Computed values

LiBSiSe4 [I-4] by SevenNet-l3i5 (machine-learned potential) (remark: without LO-TO splitting) => maximum zone-center phonon frequency (no LO-TO splitting) 585 cm^-1
Al3As2Sb [P3m1] by PET-OMat-S+D3(BJ) (machine-learned potential) (remark: without LO-TO splitting) => maximum zone-center phonon frequency (no LO-TO splitting) 371 cm^-1
TaRe3S4Te4 [R3m] by PET-MAD-S 1.6 (machine-learned potential) (remark: without LO-TO splitting) => maximum zone-center phonon frequency (no LO-TO splitting) 391 cm^-1
Zn6S2Se3Te [P3m1] by Stillinger-Weber (force field) (remark: without LO-TO splitting) => maximum zone-center phonon frequency (no LO-TO splitting) 430 cm^-1
Al2Re [P-3m1] by RPBE (remark: without LO-TO splitting) => maximum zone-center phonon frequency (no LO-TO splitting) 382 cm^-1
TaSiC2 [R3m] by LDA (remark: without LO-TO splitting) => maximum zone-center phonon frequency (no LO-TO splitting) 744 cm^-1
MnCoNi6 [P4/mmm] by PET-OMat-S (machine-learned potential) (remark: without LO-TO splitting) => maximum zone-center phonon frequency (no LO-TO splitting) 280 cm^-1
Cd2AsI [P3m1] by r²SCAN+rVV10 (remark: without LO-TO splitting) => maximum zone-center phonon frequency (no LO-TO splitting) 215 cm^-1
In2AlGaSe6 [Cm] by MACE-MPA-0+D3(BJ) (machine-learned potential) (remark: without LO-TO splitting) => maximum zone-center phonon frequency (no LO-TO splitting) 270 cm^-1
GeSe, two-dimensional structure by GGA-PBE (remark: without LO-TO splitting) => maximum zone-center phonon frequency (no LO-TO splitting) 227 cm^-1
GeSi2 [C2/m], -1.5% biaxial strain in the (001) plane by GGA-PBEsol (remark: without LO-TO splitting) => maximum zone-center phonon frequency (no LO-TO splitting) 513 cm^-1
Sn5C3Ge2 [R3m] by PET-OMat-S (machine-learned potential) (remark: without LO-TO splitting) => maximum zone-center phonon frequency (no LO-TO splitting) 605 cm^-1